{"compound": "triclinic C₁₀H₁₀N₄", "space_group": "No. 2", "method": "r2SCAN+rVV10", "elastic constant (C24) [GPa]": -3.7, "elastic constant (C25) [GPa]": 1.0, "elastic constant (C26) [GPa]": -3.8, "elastic constant (C34) [GPa]": -6.3, "elastic constant (C35) [GPa]": 4.5, "elastic constant (C36) [GPa]": -5.8}